- C11H7N in P21, +2.25% biaxial strain in the (001) plane: rev-vdW-DF2 calculated band gap 2.6 eV
- TiTa₂Mo in #71: LAK formation energy -0.1 eV/atom
- Zr₂Al₃ in #43: EAM (force field) (remark: doubtful: it relaxed to a cell whose proportions differ from the given one's by over 8%) volume 20 Å³/atom
- C₅H₄Br₂OS₂ in #15, pressure: 2 GPa: HLE16 mean electron effective mass 1.89 m_e
- TaVW₂C₃ in #160: BLYP density of states within about 0.2 eV of the Fermi level 0.467 states/eV per atom
- TaVNi₆ in #25: PET-OMat-S (machine-learned potential) volume 12 Å³/atom
- Cs₂AgGeBr₅Cl in #107, fixed Cs₂AgPbBr₅Cl cell: DFT (r2SCAN) mean distance to the nearest neighbour 2.925 Å, mean distance from the Ge site to its 6 nearest neighbours 2.691 Å
- NaCrSe₂ in #164, pressure: 4.5 GPa: DFT-PBEsol change in volume -6.968 %
- YNiAl₄Si₂ in #166: hybrid DFT (HSE06) formation energy -0.5 eV/atom
- TaW₂S₆ in #8, -1.6% [010] uniaxial strain: DFT (LDA) density of states within about 0.2 eV of the Fermi level 0.316 states/eV per atom
- La₂GeCl₂ in #166, (0001)-plane biaxial strain: +2.4%, cell clamped out of plane: HSE06+D3 mean distance to the nearest neighbour 3.002 Å, shortest distance from La to its first shell of neighbours 2.982 Å, longest distance from La to its first shell of neighbours 3.081 Å
- Mo₂Mn₃Al in #65: DFT-PBEsol density of states within about 0.2 eV of the Fermi level 0.561 states/eV per atom
- Ti2AsPSe8 in C2/m, -2.4% biaxial strain in the (001) plane: rev-vdW-DF2 calculated band gap 0.0 eV
- C2H6Zn in P21/c, at 2 GPa: HSE06+D3 lattice constant a 3.723 Å, lattice constant b 6.634 Å, lattice constant c 7.048 Å, density 2.081 g/cm³, mean distance to the nearest neighbour 1.184 Å
- SbF₅ in #87: HSE06+D3 mean electron effective mass 0.87 m_e
- Li₄Cu₃ in #139: PET-OMat-S (machine-learned potential) volume 14 Å³/atom